Formula	Space group	System	Method	Remark	Result
reactant complex of the gas-phase reaction Ru(cyclo[CHCHCHCHN])(EtCp) + C6H5OH → Ru(OC6H5)(EtCp) + cyclo[CHCHCHCHNH]	-	singlet; second reactant: a molecular model of a phenolic hydroxyl; surface modeled: an oxidised carbon mask, or a resist	PW6B95-D3(BJ)//ωB97X-D3(BJ)	not checked against measurements	enthalpy at 298 K relative to the separated reactants -50.3 kJ/mol
dehydrated amorphous SiO₂ with strained, exposed Si sites and 1.4 free OH/nm²	-	surface O atom (bonded to Si, and to C of the adsorbate; 0.2 Å below the adsorbate-free surface's top heavy atom) beside reacted acetone (inserted into a surface Si-O bond), surface coverage 0.69 nm⁻²	PBEsol ΔSCF on r2SCAN+rVV10 geometries	its lab check passed, but had no case like this; one small patch, and a learned potential made the glass; the surface is metastable, as it has a lower form; other products may be lower	core-level O 1s binding energy (from the vacuum level of the adsorbate-free surface, calibrated to one measured line) 538.02 eV; core-level O 1s binding-energy shift (relative to the substrate's own line) -0.15 eV
two-atom system of uncharged Br and Re in free space	-	energies in the center-of-mass system, collision at zero impact parameter, lowest state found	scalar-relativistic PBE0	not checked against measurements	distance of closest approach (at 300 eV) 0.923 Å; distance of closest approach (at 1000 eV) 0.682 Å; distance of closest approach (at 3000 eV) 0.505 Å
cubic Y2O3	Ia-3	Be on Y's site, on the 8a site with 6 O neighbours at a mean 2.28 Å	r2SCAN	-	unpaired electrons (charge +3) 0.0; unpaired electrons (charge +2) 1; unpaired electrons (charge +1) 0.0; unpaired electrons (charge 0) 1; unpaired electrons (charge -1) 0.0
Si(100)-(2×1), with one Cl on each dimer atom, after replacing 1.7 Cl per nm² by F	-	1.18 nm² cell	r2SCAN+rVV10	this method missed its lab check on level shifts	highest occupied level of the slab's upper half (relative to vacuum) -6.30 eV; lowest unoccupied level of the slab's upper half (relative to vacuum) -5.02 eV
Ru(acac)3 adsorbed on bare W(110)	-	coverage 0.67 per nm², reacted: split into RuC10H14O4 (on W) and C5H7O2 (on W), 2 Ru-O bonds opened	vdW-DF2	the same calculation in r2SCAN+rVV10 missed its lab check; other products may be lower	reactive adsorption energy from the gas (negative if exothermic) -3.60 eV
bare m-HfO₂(-111) surface	-	reaction Hf(hfac)2* + Hhfac(g) → Hf(hfac)3* + H* (on O) at a top Hf atom (originally bonded to 6 O), 1.31 nm^2 surface supercell	ωB97M-V//r2SCAN+rVV10	not checked against measurements; a state may be metastable; crowded by its periodic images; the last uptake includes an O atom's return to its site	reaction energy of the ligand's uptake 0.03 eV
gas-phase reaction AlF2I → AlFI + F	-	-	RPBE//PBE0-D3(BJ)	not checked against measurements	reaction enthalpy at 298 K 597.2 kJ/mol
amorphous InGaZnO₄ with a low mass density of 5.53 g cm⁻³	-	O atom (bonded to 1 Ga and 2 Zn at 1.83 to 1.88 Å), quenched structure 4, no defects	HSE06 on r2SCAN geometries	such values missed their lab check; a learned potential made the glass	quadrupole coupling C_Q of ¹⁷O 4.01 MHz
two-atom system of uncharged Si and La in free space	-	lowest-energy electronic state found	scalar-relativistic r2SCAN	-	highest occupied orbital energy (2 Å apart) -3.18 eV; highest occupied orbital energy (2.2 Å apart) -3.54 eV
reactant adduct in the vapor-phase ligand-exchange step RhCl(PF₃)₂ + SiH₂Cl₂ → RhH(PF₃)₂ + SiHCl₃	-	multiplicity: singlet	r2SCAN-D4//ωB97X-D3(BJ)	not checked against measurements	enthalpy at 298 K relative to the separated reactants -88.7 kJ/mol
Cd at the Σ7 (321)[-111] symmetric tilt grain boundary in fcc Al	-	one solute atom per 1.19 nm²	r2SCAN	this method missed its lab check	segregation energy from a substitutional site in bulk Al (negative if bound) (most stable site) -0.44 eV
bare molybdenum(110)	-	(benzene)(1,3-cyclohexadiene)ruthenium adsorbed, supercell area 1.12 nm², p_gas = 10 Pa	transition-state theory on optB88-vdW//r2SCAN+rVV10	not checked against measurements; crowded by its periodic images; the adsorbed molecule has a nearly broken bond	log10 of the equilibrium fractional coverage by the intact molecule, ignoring reactions (250 °C) 0.0
MoO₂Cl₂/t-MoSi₂(112) (Si-terminated)	-	-	rev-vdW-DF2	some starts fell apart, so it may be short-lived	shortest bond from adsorbate Mo to surface Mo 2.47 Å; shortest bond from adsorbate Mo to surface Si 2.70 Å; shortest bond from adsorbate O to surface Si 1.66 Å; longest Mo-Cl bond length within the adsorbate 2.39 Å; longest Mo-O bond length within the adsorbate 1.97 Å
clean molybdenum (110) versus OH-terminated amorphous SiO₂ (4.1 OH/nm²)	-	initial uptake of MoO2Br2 after the inhibitor acetylacetone (enol) (100 Pa; a full layer wherever it stays), p_precursor = 10 Pa	transition-state theory on rev-vdW-DF2//r2SCAN+rVV10 (no better than guessing on published processes)	this method missed its lab check on sticking probabilities; first steps on ideal surfaces, not a film's selectivity; one patch of a glass that a learned potential made; the limits are for a further step that takes 1 s or no time; the slab has a lower form; this approach missed its lab check on selectivity; uptake on Mo(110) is rough	lower limit of log10 of the uptake rate on Mo(110) over that on SiO2 (250 °C) -6.7; lower limit of log10 of the uptake rate on Mo(110) over that on SiO2 (400 °C) -8.1; lower limit of log10 of the uptake rate on Mo(110) over that on SiO2 (550 °C) -9.1; upper limit of log10 of the uptake rate on Mo(110) over that on SiO2 (250 °C) -0.5; upper limit of log10 of the uptake rate on Mo(110) over that on SiO2 (400 °C) -0.3; upper limit of log10 of the uptake rate on Mo(110) over that on SiO2 (550 °C) -0.2
clean MgO(100)	-	ligand transfer O* + SF4 → O-SF3* + F*, which hands F to a top Mg atom (originally bonded to 5 O), 1.41 nm^2 surface supercell	transition-state theory on HSE06-D3(BJ)//r2SCAN+rVV10	not checked against measurements	log10 of the rate constant of crossing the barrier in s⁻¹ (from the adsorbed state, 150 °C) 6.2; log10 of the rate constant of crossing the barrier in s⁻¹ (from the adsorbed state, 250 °C) 7.5; log10 of the rate constant of crossing the barrier in s⁻¹ (from the adsorbed state, 350 °C) 8.4